Calculations on a surface Zn atom (bonded to 4 O; 1.3 Å below the adsorbate-free surface's top heavy atom; one of 2 alike) beside the adsorbed product of the step O-H* + Ti(OiPr)4 → O-Ti(OiPr)3* + iPrOH on ZnO(0001) (wurtzite, hydroxylated, 5.6 bridging OH/nm²) (adsorbate coverage of 0.92 per nm²) with PBEsol ΔSCF on r²SCAN+rVV10 geometries (remark: its lab check passed, but had no case like this; the slab has an unscreened polarization field; the slab's own field lowers the top's lines by roughly 0.2 eV against the substrate's; its calibration, in a metal, may not carry over; the product may have lower forms) yield a Zn 2p3/2 core-level binding energy (CLBE, from the surface's pre-adsorption vacuum level, aligned to one measured peak) of 1024.56 eV.